DFT results

* Se₈S (C2), (101) face: r2SCAN+rVV10 surface energy σ 0.23 J m⁻²
* Sc₆Os₆Ge₃SiB₂ (P-6), (0001) face: r²SCAN surface energy σ 2.22 J m⁻²
* orthorhombic Mo₂C, (121) face: LDA surface energy σ 3.23 J m⁻²
* chalcopyrite ZnGeAs₂, (211) face: r2SCAN+rVV10 surface energy σ 0.91 J m⁻²
* TiSi₅O₁₂ (C2), (101) face: r²SCAN surface energy σ 1.12 J m⁻²
* Fe7Co2 (P-3m1), (10-16) surface: r²SCAN surface energy σ 2.79 J m⁻²
* PdPo (P63/mmc), (10-11) surface: r²SCAN surface energy σ 0.64 J m⁻²
* Cd₃SeS₂ (I4/mmm), (110) face: r2SCAN+rVV10 surface energy σ 0.48 J m⁻²
* PbBi6O12 (P1), (111) surface: r²SCAN surface energy σ 0.47 J m⁻²
* PdO2 (Pnnm), (110) surface: r2SCAN+rVV10 (remark: may be polar) surface energy σ 1.54 J m⁻²
* NiNb₂O₆ (P4₂/mnm), (210) face: r2SCAN+U surface energy σ 1.23 J m⁻²
* Hf3Cu4Si2 (P-62m), (11-20) surface: r²SCAN surface energy σ 2.25 J m⁻²
* Pt₅Si₃ (Pbam), (041) face: r²SCAN surface energy σ 1.12 J m⁻²
* Cu37Ga9Si6 (P3), (10-11) surface: r²SCAN surface energy σ 1.34 J m⁻²
* Nb₆AlSn (Pm-3), (321) face: GGA-PBEsol surface energy σ 2.28 J m⁻²
* Ta₆WMo₅N₈ (Pmm2), (001) face: r²SCAN surface energy σ 1.40 J m⁻²
* Ti4In2CN (P-3m1), (10-10) surface: GGA-PBEsol surface energy σ 1.86 J m⁻²
* Si₂₀BC₁₈N (Pmm2), (100) face: r²SCAN surface energy σ 3.16 J m⁻²
* Co3PtBe4 (P4/mmm), (201) surface: r²SCAN surface energy σ 2.46 J m⁻²
* PbBi₄Ta₂O₁₁Te (Pmc2₁), (100) face: r²SCAN surface energy σ 0.41 J m⁻²
* Ta₃Ru (Fm-3m), (111) face: r²SCAN surface energy σ 3.10 J m⁻²
* In₂TiS₅ (C2/m), (001) face: r2SCAN+rVV10 (remark: may be polar) surface energy σ 0.51 J m⁻²
* Sc₃TaS₇ (R-3), (3-1-24) face: r²SCAN surface energy σ 0.50 J m⁻²
* NbNiOs (Pnma), (001) surface, no spin: r²SCAN surface energy σ 2.36 J m⁻²